DFT results

Si₅N₂S₃Cl₁₀ (P1) by r2SCAN+D4 -> lattice energy 103.0 kJ/mol
K3Mn3Br4Cl8 (P-1) by DFT-PBE -> largest atomic moment 3.49 μB, magnetisation 0.25 T, lead of parallel spins over the best other order 8 meV per magnetic atom
AcFeO2 (R-3m) by r2SCAN+U -> energy of formation -2.4 eV/atom
SrCaCuO₃ (Imm2) by DFT-r2SCAN -> energy of formation -2.3 eV/atom
Ca2FeSeCl4 (P-1) by r2SCAN+U+rVV10 -> density 2.78 g/cm³, energy above competing phases 18 meV/atom
NiFe₅O₈ (Cm) by r2SCAN+U -> energy of formation -1.6 eV/atom
TiPtGa (P6₃/mmc) by DFT-r2SCAN -> density 11.16 g/cm³, energy above competing phases 13 meV/atom, cohesive energy 5.30 eV/atom, states at Fermi level 0.34 per eV per atom
MgBeO₂ (P3₁21) by DD-r2SCANH -> excess of the least direct gap over the band gap by DD-r2SCANH 0.00 eV
Ba₂(SeO₃)(SeO₄) (P2₁/m) by DFT-r2SCAN -> electronic permittivity by r2SCAN 3.03
Na₈Cr₇WO₁₆ (P2/m) by r2SCAN+U -> density 4.95 g/cm³, energy above competing phases 33 meV/atom
Rb2CuI3 (Pnma) by HSEsol -> net moment 0.0 μB/atom
TlCaBr₃ (Cmcm) by DFT-r2SCAN -> electronic permittivity by r2SCAN 3.79
Ca₇SiSb₂O₂ (I4/mmm) by r2SCAN+rVV10 -> net moment 0.0 μB/atom
Ca₄MgO₅ (R3̄m) by DFT-r2SCAN -> energy of formation -3.1 eV/atom
PCl₅ (Cmm2) by r2SCAN+D4 -> energy of formation -0.8 eV/atom; vs lab value: PCl5 (P4/n): formation enthalpy = -106 kcal/mol, or -0.7661 eV/atom (relative to white phosphorus)
Si2O3Cl2 (P321) by optB86b-vdW -> net moment 0.0 μB/atom